1. Ta4CoAl [P4/mcc], neutral Ta vacancy, 24-atom cell, from the pure elements: r2SCAN E_form 3.72 eV
2. Al4PAs2Sb [Amm2], neutral P-on-Al antisite (next to 2 As and 2 P), 32-atom cell, from the pure elements: WC (remark: doubtful: it includes the strain energy of another functional's geometry) E_form 2.64 eV